First-principles data

| compound | space group | method | elastic Debye temperature θD [K] |
|---|---|---|---|
| In4AlN2As3 | No. 160 | GGA-PBEsol | 267.2 |
| Rb5CuBiSb | No. 160 | r²SCAN | 103.9 |
| Sb2Te3Se2 | No. 8 | rev-vdW-DF2 | 125.6 |
| Ba3CaAu2O4Cl2 | No. 6 | r²SCAN | 190.2 |
| Ca4AgAu2Bi | No. 166 | HSE | 174.9 |
| Y2S2Se | Immm | GGA-PBEsol | 284.4 |
| CsKSiF6 | No. 216 | SevenNet-l3i5 (machine-learned potential) | 157.9 |
| CuPtSb | No. 64 | GGA-PBEsol | 241.6 |